PET-MAD-S 1.6 (machine-learned potential) predicts that Ra2Sn in Fm-3m has a bulk modulus of 20 GPa.
PET-OMat-S (machine-learned potential) predicts that Fe2CoNi2 in R-3m has a bulk modulus of 170 GPa.
SevenNet-l3i5 (machine-learned potential) gives Hf2ZrPd4Si4 in Immm a bulk modulus of 176 GPa.
DFT (PBEsol) gives La3Al4Ge2 in C2/m a bulk modulus of 74 GPa.
r2SCAN meta-GGA gives LiCdInSe3 in P1 a bulk modulus of 38 GPa.
DFT (PBEsol) predicts that CaBi2F8 in I4/mmm has a bulk modulus of 65 GPa.
SevenNet-0 (machine-learned potential) predicts that Co4P4Te3Se in Pc has a bulk modulus of 103 GPa.
PET-OMat-S (machine-learned potential) predicts that FeCo4Ni in P3m1 has a bulk modulus of 141 GPa.
MACE-MPA-0 (machine-learned potential) gives Fe5Ge3 in Im-3m a bulk modulus of 148 GPa.
PET-OMat-S (machine-learned potential) predicts that CoPt2Ni in I4/mmm has a bulk modulus of 189 GPa.
DFT (PBEsol) predicts that Pt3SeTe5 in P31m has a bulk modulus of 64 GPa.
rVV10 gives Cd2SnBr6 in C2/m a bulk modulus of 21 GPa.